DFT results

Calculations on Cd_{N} in CCdN2 (R-3m) with r²SCAN with HSE06 band edges (remark: further charges may be stable) yield a mean phonon energy (hole capture at charge 0) of 47 meV, a lower bound on the Huang Rhys factor (hole capture at charge 0) of 14.0 and a classical barrier to nonradiative capture (hole capture at charge 0) of 0.72 eV.